the gas-phase dissociative electron attachment e⁻ + SnMeF2 → SnMeF + F⁻ was studied in PBE0-D3(BJ)//ωB97X-D3(BJ) (remark: not checked against measurements), where its thermochemical threshold at 0 K equals 0.32 eV.
the gas-phase dissociative ionization e⁻ + IrCp(N2) → IrCp + N2⁺ + 2 e⁻ was studied in B2GP-PLYP-D3(BJ)//ωB97X-D3(BJ) (remark: not checked against measurements), where its thermochemical threshold at 0 K equals 17.20 eV.
Within B2GP-PLYP-D3(BJ)//ωB97X-D3(BJ), the TaF5⁺ + CO + 2e⁻ channel in electron ionization of gas-phase TaF5(CO) (remark: not checked against measurements) is found to have a thermochemical threshold at 0 K of 13.82 eV.
Within PBE0-D3(BJ)//ωB97X-D3(BJ), the dipolar dissociation (DD) channel e⁻ + CuCl(PF3) → Cl⁻ + [Cu(PF3)]⁺ + e⁻ (gas phase) (remark: not checked against measurements) is found to have a thermochemical threshold at 0 K of 7.88 eV.